First-principles data

Compound; System; Functional; Remark; O 1s BE shift vs. mean O BE of the defect-free film [eV]
InGaZnO4 in a low-density amorphous state at 5.53 g/cm³; "O atom (neighbours Ga at 1.87 Å (which has 4 O), Ga at 1.91 Å (3 O), In at 2.12 Å (5 O); 3.0 Å from the defect) at an O vacancy (charge 0; the missing O was bonded to 1 In, 1 Ga and 1 Zn; nearest metals Ga at 1.5 Å, Zn at 1.7 Å, In at 2.1 Å, Ga at 2.8 Å and Ga at 3.3 Å)"; r2SCAN ΔSCF; "not checked against measurements; a learned potential made the glass"; 0.56